DFT results

| crystal | space group | functional | result |
|---|---|---|---|
| Ba3Zn2Bi2Sb2 | C2/m, no. 12 | r²SCAN+rVV10 | EFG tensor eigenvalue Vzz for Zn -0.89 ×10²¹ V/m²; Zn-site field-gradient asymmetry parameter 0.85; unsigned quadrupole coupling constant (QCC) of Zn 2.61 MHz; position of the highest-frequency peak in the zinc NQR spectrum 0.708 MHz; EFG tensor eigenvalue Vzz for Bi 18.2 ×10²¹ V/m²; Bi-site field-gradient asymmetry parameter 0.80 |
| Ba2YCr2F11 | P32, no. 145 | r²SCAN+U | EFG tensor eigenvalue Vzz for Y -8.13 ×10²¹ V/m²; Y-site field-gradient asymmetry parameter 0.40 |